Calculated properties

When a neutral Cu vacancy in Cu2SiSe4 (space group I-42m) (35-atom cell) is calculated with r2SCAN meta-GGA, the electronic DOS in a window of about ±0.4 eV centered on the Fermi energy is 0.733 states/eV per atom. We ran GGA-PBEsol on B$_6$C (space group R$\bar{3}$m) (remark: doubtful: the average over energy may be far from the value at the Fermi level itself, and can even change the other way) and found that its electronic DOS in a window of about ±0.4 eV centered on the Fermi energy is 0.157 states/eV per atom. When Mn incorporated on the Ru sublattice in Ge$_2$MgRu$_2$ (space group I4/mmm) (substitution level 1/10) is calculated with r2SCAN meta-GGA, the electronic DOS in a window of about ±0.4 eV centered on the Fermi energy is 0.404 states/eV per atom, the spin polarisation of the electronic states near the Fermi level is -8.29 %, the cell spin magnetic moment is 3.358 μ_B and the largest local magnetic moment (spin contribution) is 3.640 μ_B. When a neutral Ta monovacancy in C$_2$N$_2$Nb$_3$Ta (space group P$\bar{6}$m2) (calculated in a cell of 32 atoms) is calculated with mBEEF, the electronic DOS in a window of about ±0.4 eV centered on the Fermi energy is 0.324 states/eV per atom. When F$_6$NbRb$_2$ (space group P$\bar{3}$m1) is calculated with HSEsol, the electronic DOS in a window of about ±0.4 eV centered on the Fermi energy is 0.253 states/eV per atom. When a neutral S vacancy (site 3 of 5) in Sn4S5Te3 (space group P3m1) (36-atom cell) is calculated with r2SCAN+D3(BJ)+SOC, the electronic DOS in a window of about ±0.4 eV centered on the Fermi energy is 0.416 states/eV per atom. We ran r2SCAN meta-GGA on Pd incorporated on the Cu sublattice in Cu$_2$Sc$_3$Zn (space group P4/mmm) (25% Pd substitution) and found that its electronic DOS in a window of about ±0.4 eV centered on the Fermi energy is 0.695 states/eV per atom. When Pt$_2$W (space group Immm) is calculated with DFT-LDA, the electronic DOS in a window of about ±0.4 eV centered on the Fermi energy is 0.522 states/eV per atom. When CoNi$_6$Ti (space group P4/mmm) is calculated with vdW-DF-C09, the electronic DOS in a window of about ±0.4 eV centered on the Fermi energy is 1.152 states/eV per atom, the spin polarisation of the electronic states near the Fermi level is -54.55 % and the largest local magnetic moment (spin contribution) is 1.723 μ_B. We ran TM on Al$_4$GeRu$_6$Si (space group C2/m) and found that its electronic DOS in a window of about ±0.4 eV centered on the Fermi energy is 0.570 states/eV per atom. We ran DFT-LDA on Re on a lattice site in body-centered cubic gold (substitution level 1/32) and found that its electronic DOS in a window of about ±0.4 eV centered on the Fermi energy is 0.359 states/eV per atom, its spin polarisation of the electronic states near the Fermi level is 2.53 %, its cell spin magnetic moment is 2.517 μ_B and its largest local magnetic moment (spin contribution) is 1.694 μ_B. When Se incorporated on the As sublattice in As$_2$La$_2$O$_2$PdZn (space group P$\bar{4}$m2) (substitution level 1/8) is calculated with HSE06 hybrid DFT, the electronic DOS in a window of about ±0.4 eV centered on the Fermi energy is 0.224 states/eV per atom. When In substituting for Ge in Ti5Ge3 (space group P-31m) (1 in 18) is calculated with GGA-PBEsol, the electronic DOS in a window of about ±0.4 eV centered on the Fermi energy is 0.745 states/eV per atom. We ran r2SCAN+rVV10 on a neutral Ni-on-Mg antisite in GaMgNiSr (space group R3m) (calculated in a cell of 32 atoms) and found that its electronic DOS in a window of about ±0.4 eV centered on the Fermi energy is 0.605 states/eV per atom. When a neutral Y monovacancy in Al$_4$HfNi$_2$Y (space group Amm2) (calculated in a cell of 32 atoms) is calculated with HSE06 hybrid DFT, the electronic DOS in a window of about ±0.4 eV centered on the Fermi energy is 0.340 states/eV per atom. When Pt incorporated on the Cu sublattice in AlCu$_2$Ti$_3$ (space group P4/mmm) (substitution level 1/8) is calculated with DFT-LDA, the electronic DOS in a window of about ±0.4 eV centered on the Fermi energy is 1.076 states/eV per atom. When Mg$_4$PtSi$_2$ (space group R$\bar{3}$m) is calculated with HSE06 hybrid DFT, the electronic DOS in a window of about ±0.4 eV centered on the Fermi energy is 0.300 states/eV per atom. We ran r2SCAN+rVV10+SOC on Ti2Mo5 (space group R-3m) and found that its electronic DOS in a window of about ±0.4 eV centered on the Fermi energy is 0.765 states/eV per atom. We ran GGA-PBEsol on a neutral Co-on-Cu antisite in AsCoCu (space group P4/nmm) (calculated in a cell of 24 atoms) and found that its electronic DOS in a window of about ±0.4 eV centered on the Fermi energy is 0.664 states/eV per atom, its spin polarisation of the electronic states near the Fermi level is 3.86 %, its cell spin magnetic moment is 0.627 μ_B and its largest local magnetic moment (spin contribution) is 0.153 μ_B. We ran OFR2 on C$_7$Ta$_6$V (space group R$\bar{3}$m) and found that its electronic DOS in a window of about ±0.4 eV centered on the Fermi energy is 0.360 states/eV per atom. We ran DFT-LDA on a neutral Ge monovacancy (9-fold site) in Ge$_3$Sc$_5$ (space group Fmmm) (calculated in a cell of 32 atoms) and found that its electronic DOS in a window of about ±0.4 eV centered on the Fermi energy is 1.154 states/eV per atom. When Sb incorporated on the Ge sublattice (site 2 of 2) in BaCaGe$_2$Rh$_2$ (space group P4mm) (substitution level 1/8) is calculated with GGA-PBEsol (remark: doubtful: the average over energy may be far from the value at the Fermi level itself, and can even change the other way), the electronic DOS in a window of about ±0.4 eV centered on the Fermi energy is 0.551 states/eV per atom. We ran AM05 on AlAsC$_2$Mn$_4$ (space group P$\bar{6}$m2) and found that its electronic DOS in a window of about ±0.4 eV centered on the Fermi energy is 0.665 states/eV per atom, its spin polarisation of the electronic states near the Fermi level is -16.21 % and its largest local magnetic moment (spin contribution) is 1.902 μ_B. We ran r2SCAN meta-GGA on a neutral P-on-vanadium antisite (14-fold site) in B$_2$PV$_5$ (space group I4/mcm) (calculated in a cell of 32 atoms) and found that its electronic DOS in a window of about ±0.4 eV centered on the Fermi energy is 0.434 states/eV per atom.